We ran HISS on Sc4Ga3N7 (R3m) (on the lattice of Sc4In3N7) and found that its calculated bandgap is 2.32 eV.
When TaAu (Cmmm) is calculated with PET-OMat-S (machine-learned potential), the average volume per atom is 17.6 Å³ per atom.
We ran DFT-r2SCAN on tetranickel nitride (Pm-3m) (-1.6% biaxial strain in the (001) plane) and found that its density is 8.387 g/cm³, its average distance from each atom to its closest neighbor is 1.977 Å, its distance from nickel to the closest atom in its first coordination shell is 1.816 Å, its longest Ni bond length in the first coordination shell is 2.605 Å and its strain perpendicular to the (001) plane is 1.168 %.
We ran TPSS on TiVGe (P-62m) and found that its total magnetic moment per atom is 0.27 Bohr magnetons per atom.
When Zn3Sb6Se2S (Cm) is calculated with HSE06+D3(BJ), the directional harmonic mean hole mass ⟨1/m_h*⟩⁻¹ is 0.217 m_e and the ΔE_mix vs. R3m ZnSb2Se and R3m ZnSb2S is -1.103 meV per atom.
We ran r2SCAN+rVV10 on ordered Ti0.25Zr0.75S1.25Se0.75 (P3m1) (remark: doubtful: the gap is so narrow that the bands may be inverted) and found that its conduction-band effective mass is 0.32 m_e.
When lutetium nickel borocarbide (I4/mmm) (+1.5% uniaxial strain along [001], other dimensions held) is calculated with DFT-r2SCAN, the average distance from each atom to its closest neighbor is 1.849 Å, the distance from lutetium to the closest atom in its first coordination shell is 2.430 Å and the longest Lu bond length in the first coordination shell is 2.430 Å.
When Mg3ZnO4 (C2/m) (-1.5% biaxial strain in the (100) plane) is calculated with HSE06+BSE, the refractive index at 589 nm including excitonic effects is 1.893.
We ran r2SCAN+D3(BJ) on 3R-molybdenum diselenide (-2.4% uniaxial strain along [0001]) and found that its average volume per atom is 20.0 Å³ per atom.
When TlHSe (P-1) is calculated with HSE06+D3(BJ), the conduction-band effective mass is 0.24 m_e.
We ran WC on ordered In0.5Ga0.5P0.5Sb0.5 (R3m) and found that its near-Fermi-level density of states (DOS, window half-width ≈ 0.2 eV) is 0.142 states/eV per atom.
When Cu2CdSnS2Se2 (C2) (+1.5% biaxial strain in the (001) plane) is calculated with DFT-HSE06, the average volume per atom is 23.4 Å³ per atom.